Task: estimate the transition-state theory on PBE0-D3(BJ) result for the gas-phase reaction Co(MeCp)(CO)2 + NH3 → Co(NH2)(CO)2 + MeCpH (remark: not checked against measurements; the saddle lies below the separated products; a ground state's spin is unsure; the products need a change of spin; the barrier from the reactants' complex may be much higher).
Answer: log10 of the effective first-order rate constant in s⁻¹ for 100 Pa of coreactant at 200 °C -16.9, log10 of the effective first-order rate constant in s⁻¹ for 100 Pa of coreactant at 300 °C -13.5 and log10 of the effective first-order rate constant in s⁻¹ for 100 Pa of coreactant at 400 °C -11.2

Q: What does transition-state theory on ωB97M-V//PBE0-D3(BJ) give for the gas-phase reaction Bi(OiPr)3 + NH3 → Bi(NH2)(OiPr)2 + iPrOH (remark: not checked against measurements; the barrier from the reactants' complex may be much higher)?
A: The log10 of the effective first-order rate constant in s⁻¹ for 100 Pa of coreactant at 200 °C is -2.7, the log10 of the effective first-order rate constant in s⁻¹ for 100 Pa of coreactant at 300 °C is -1.7 and the log10 of the effective first-order rate constant in s⁻¹ for 100 Pa of coreactant at 400 °C is -1.0.